| Formula | Space group | System | Method | Remark | Result |
|---|---|---|---|---|---|
| NiAl | Pm-3m | Na on Al's site, rich limits set by the pure elements or spontaneous vacancies, ignoring other compounds | optB86b-vdW on r²SCAN geometries | not checked against measurements | heat of solution of bulk sodium at the Ni-rich limit 1.50 eV; heat of solution of bulk sodium at the Al-rich limit 2.56 eV |
| missing oxygen atom in an amorphous InGaZnO4 network quenched at 3 K/ps | - | N = 168 atoms, sample 1 | HSE06 + transition-state theory with r²SCAN prefactors | a learned potential made the glass; not checked against measurements; the highest saddle's energy is only estimated | log10 D (cm²/s) at 100 °C, q = +2 -21.7; log10 D (cm²/s) at 200 °C, q = +2 -17.2; log10 D (cm²/s) at 300 °C, q = +2 -14.2; log10 D (cm²/s) at 400 °C, q = +2 -12.2 |